Within hybrid DFT (HSE06), the S_N defect in beta-trisilicon tetranitride (charge -2, spin 1/2, on the N site with 3 Si at a mean 1.74 Å, about C1 symmetry, nucleus: S with 2 Si at 2.21 to 2.22 Å, part of the defect, 2.21 Å from the atom with the most spin) (remark: this charge is never the stable one; the isotropic part lacks core polarization) is found to have a principal ³³S hyperfine value (smallest in size) of -9.49 MHz, a principal ³³S hyperfine value (middle in size) of -10.9 MHz and a principal ³³S hyperfine value (largest in size) of 32.9 MHz.